DFT results

compound; space group; case; method; remark; theoretical band gap [eV]; experiment
(101) CuAg4 surface; I4/m; film thickness 10.0 Å; HSE12; -; 0.0; -
(001) α-cristobalite beryllium fluoride surface; -; film thickness 5.0 Å; DFT-LDA; -; 7.0; -
Ga4Co4CaSr; F222; -; r2SCAN0; doubtful; 1.0; -
BiSc3Te2; -; (001)-oriented slab, thickness ≈ 12 Å, indices referred to the ordered cell, S substituted for the outermost Te; HSE06 hybrid DFT; -; 0.0; -
(001) Al6CuRh5 surface; Immm; film thickness 6.4 Å; r2SCAN meta-GGA; -; 0.0; -
AlNbC2; R-3m; -; HISS; -; 0.0; -
4H-silver iodide; -; isolated sheet, 2-layer slab; r2SCAN meta-GGA; -; 2.3; bulk AgI (phase not stated): band gap = 2.8 eV (298 K)
Cr5RbS8; C2/m; -; DFT (PBEsol); -; 0.0; -
Ga2KRbH2; Cm; -; HSE06 hybrid DFT; -; 0.0; -
Al2Ga3P4Sb; Imm2; -; HISS; -; 1.7; -
(010) Ag2TeS2Se surface; Cmc2_1; film thickness 8.4 Å; r2SCAN meta-GGA; -; 1.3; -
(100) InPd7Sb2 surface; I4/mmm; film thickness 4.0 Å; HSE06 hybrid DFT; -; 0.0; -
AgNbZr2; -; (110)-oriented slab, around 7 angstroms thick, outermost silver swapped out for lithium; HSE12s; -; 0.0; -
AlGaSc; -; (001)-oriented slab, thickness ≈ 8 Å, indices referred to the ordered cell, Ge substituted for the outermost Ga; HSE06 hybrid DFT; -; 0.0; -
RbLiZnO2; I-4m2; (100) surface, 7.0 Å film; mBEEF; -; 2.2; -
(11-20) AgLiC2 surface; P-6m2; film thickness 5.6 Å; HISS; -; 3.3; -